First-principles data

Crystal & Space group & System & Theory & Remark & Hole conductivity effective mass (directional harmonic mean) [m_0] \\
\hline
orthorhombic ordered W0.75Mo0.25O3 & Pmm2 & (010) plane strained biaxially by -1% & PBEsol & doubtful & 1.633 \\